Simulation summary

crystal	symmetry	method	hole effective mass mh* harmonically averaged over directions [m_0]
rhombohedral Rb2AuCl	R-3m, No. 166	optB88-vdW	2.929